First-principles data

compound & case & functional & remark & net reaction energy per atom removed [eV] \\
\hline
α-AlF3(01-12) carrying one AlF3 adspecies & reaction Al* + 3 F* + 2 Ga(NMe2)3(g) → AlF(NMe2)2(g) + 2 GaF(NMe2)2(g) at the added Al atom (originally bonded to 5 F), surface area of 1.92 nm² per cell & rev-vdW-DF2//r2SCAN+rVV10 & r2SCAN+rVV10 missed its lab check on which materials etch & 3.38 \\
fluorinated alpha-Al2O3(0001), 15.3 F/nm² & reaction Al* + 3 F* + SiI4(g) → Al vacancy + AlF2I(g) + SiFI3(g) at a top Al atom (originally bonded to 3 O and 3 F), surface area of 1.37 nm² per cell & rev-vdW-DF2//r2SCAN+rVV10 & r2SCAN+rVV10 missed its lab check on which materials etch & 3.85 \\